- OH-terminated α-Al2O3(0001) with 15.3 bridging OH nm⁻², band of the skeletal bend at CH bonded to two C and Ru (2 modes per cell) at the reacting site after the step Ru(chd)(CO)3 → Ru(chd)(CO)2* + CO (chd = 1,3-cyclohexadiene), computational cell 1.4 nm² in area: rev-vdW-DF2 (remark: not checked against measurements; the product may have lower forms) IR intensity per cell with the field normal to the surface 20 km/mol
- clean monoclinic ZrO2(-111) slab, Cl atom (bonded to Mo, and to Zr of the surface; Cl-Mo 2.70 Å, Cl-surface Zr 2.56 Å) of intact adsorbed MoOCl4, θ = 0.75 nm⁻²: PBEsol ΔSCF on r²SCAN+rVV10 geometries (remark: not checked against measurements; partly dissociated, with a bond stretched by over 18%) chemical shift ΔE_b of the chlorine 2p3/2 binding energy relative to chlorine bonded to molybdenum in MoOCl4 vapour -2.52 eV
- fluorinated monoclinic HfO2(-111), with 18.3 F per nm², C atom (bonded to 3 H and C; 1.9 Å above the adsorbate-free surface's top heavy atom) of intact adsorbed ZnEt2, coverage 0.76 per nm²: r²SCAN on r²SCAN+rVV10 geometries (remark: the surface is metastable, as it has a lower form; a bond of the surface opens) ground-state QTAIM charge of C 0.04 e, Bader charge of C with the core hole (hole charge included) -1.06 e, increase in the adsorbate's Bader electron population with the core hole (an overestimate of the charge transfer) 0.06
- a Si dangling bond (backed by three Si) near the interface of SiO2 on Si0.75Ge0.25(001) strained to Si, 0.8 Å into the Si0.75Ge0.25 from interface 2, total charge 0, reaction: Si-H + NH3 → Si-NH2 + H2: HISS (remark: one path at one site in one model; not checked against measurements) reactant-state energy measured from the neutral passivated site and a gas-phase NH3 molecule at infinite separation 0.75 eV, energy of the transition state with respect to a lone neutral passivated site and a free NH3 molecule 1.90 eV, E_final − [E(isolated neutral passivated site) + E(NH3, gas)] 0.85 eV